Calculated properties

Q: What does r2SCAN+rVV10 give for bromine replacing selenium (BrSe) (site 1 of 4) in Mo<sub>4</sub>Se<sub>4</sub>TeS<sub>3</sub> [Cm, no. 8] (on 1 of 8 sublattice sites) (remark: doubtful: it includes the strain energy of another functional's geometry)?
A: The ΔE<sub>sub</sub> is 1.1 eV.

Task: estimate the rev-vdW-DF2 result for antimony replacing tellurium (SbTe) (next to 6 Ge) in Sc<sub>2</sub>Ge<sub>2</sub>Te<sub>5</sub> [P-3m1, no. 164] (on 1 of 20 sublattice sites) (remark: doubtful).
Answer: ΔE<sub>sub</sub> 0.6 eV